1. monoclinic GeNi2Ru2Si3Sr2 (C2, no. 5), +1.5% biaxial strain in the (001) plane, other dimensions held: r2SCAN meta-GGA lowest optical-branch frequency at the BZ center (negative for an imaginary mode) 112.8 cm-1
2. rhombohedral Cd3Se2Te3Zn2 (R3m, no. 160), +1.5% biaxial strain in the (0001) plane, other dimensions held: r2SCAN meta-GGA lowest optical-branch frequency at the BZ center (negative for an imaginary mode) 24.73 cm-1
3. tetragonal Al5As3P2 (I-4m2, no. 119), at 3 GPa: r2SCAN meta-GGA lowest optical-branch frequency at the BZ center (negative for an imaginary mode) 80.75 cm-1, mean electronic dielectric constant ε∞ 7.767, static refractive index n(0) averaged over directions 2.787
4. tetragonal AsLaRh (I41md, no. 109), -2.25% biaxial strain in the (001) plane, other dimensions held: r2SCAN meta-GGA lowest optical-branch frequency at the BZ center (negative for an imaginary mode) 72.08 cm-1
5. tetragonal Al3Cu3NbTa (P4mm, no. 99), -1.5% biaxial strain in the (001) plane: r2SCAN meta-GGA lowest optical-branch frequency at the BZ center (negative for an imaginary mode) 113.5 cm-1
6. rhombohedral BNbSe (R-3m, no. 166): r²SCAN+D3(BJ) lowest optical-branch frequency at the BZ center (negative for an imaginary mode) 104.3 cm-1
7. tetragonal Au2BeSiTe4 (I-4, no. 82): PET-OMat-S (machine-learned potential) lowest optical-branch frequency at the BZ center (negative for an imaginary mode) 20.77 cm-1
8. tetragonal Se3Sr2 (I41md, no. 109), at 3 GPa: HSE06 hybrid DFT lowest optical-branch frequency at the BZ center (negative for an imaginary mode) 25.19 cm-1
9. Zn2OCl2 (P-3m1): PBEsol+D3 lowest optical-branch frequency at the BZ center (negative for an imaginary mode) -25.77 cm-1
10. rhombohedral HfPtSe6Sn (R3, no. 146): PET-OMat-S+D3(BJ) (machine-learned potential) lowest optical-branch frequency at the BZ center (negative for an imaginary mode) 32.45 cm-1
11. cubic InPdRhZn (F-43m, no. 216), on the lattice of CdRhPdZn: DFT (PBEsol) lowest optical-branch frequency at the BZ center (negative for an imaginary mode) 145.9 cm-1
12. SnGe12Si3 (P3m1), +3% biaxial strain in the (0001) plane: DFT (PBEsol) lowest optical-branch frequency at the BZ center (negative for an imaginary mode) 31.32 cm-1
13. MoAs (P63/mmc): PET-OMat-S (machine-learned potential) lowest optical-branch frequency at the BZ center (negative for an imaginary mode) 97.53 cm-1
14. K2PdSe2 (Cmc21): r2SCAN meta-GGA lowest optical-branch frequency at the BZ center (negative for an imaginary mode) 18.90 cm-1, mean electronic dielectric constant ε∞ 5.708, static refractive index n(0) averaged over directions 2.389
15. hexagonal O2RbSc (P63/mmc, no. 194), +2% uniaxial strain along [1-100]: HSE06 hybrid DFT lowest optical-branch frequency at the BZ center (negative for an imaginary mode) 67.08 cm-1
16. YAl3O6 (R3), +1.5% uniaxial strain along [0001]: DFT (PBEsol) lowest optical-branch frequency at the BZ center (negative for an imaginary mode) 164.6 cm-1, mean electronic dielectric constant ε∞ 3.756, static refractive index n(0) averaged over directions 1.938, birefringence (ne − no) -0.033